Q: What does PBE+rVV10L give for a (001) slab of ReSTe [F-43m] (film 15.3 angstroms in thickness)?
A: The work function is 4.76 eV.

Task: estimate the rSCAN result for a slab model of the (11-20) surface of ordered In0.5Ga0.5N (about 8 Å thick, orientation given in the ordered crystal's axes, with aluminum in place of the outermost indium).
Answer: electron affinity 4.44 eV

Q: What does PBE0@PBE give for a 2D sheet of Mo3Te4Se2?
A: The calculated band gap is 2.32 eV.

Q: What does r2SCAN give for a neutral As vacancy in LiMnAs [P4/nmm] (24-atom cell) (remark: not the ground state)?
A: The density of states within about 0.4 eV of the Fermi level is 0.561 states/eV per atom, the spin polarisation near the Fermi level is 0.75 %, the net spin moment of the cell is 28.11 μB and the largest spin moment on one atom is 3.688 μB.

Q: What does MACE-MPA-0 (machine-learned potential) give for Mn substituting for Si (site 3 of 3) in Sn2Ge3Si3 [P3m1] (1 in 12)?
A: The substitution energy is 1.09 eV.

Q: What does PET-OMat-S (machine-learned potential) give for InGaNSb [R3m]?
A: The bulk modulus is 59 GPa.

Task: estimate the PW91 result for the (110) surface of LaVN2F2 [Imma] (8.0 Å film).
Answer: ionization potential 5.28 eV

Q: What does BLYP give for the (001) surface of orthorhombic PtSi [Pnma] (5.9 Å film) (remark: doubtful: it includes the strain energy of another functional's geometry)?
A: The surface energy is 0.96 J/m².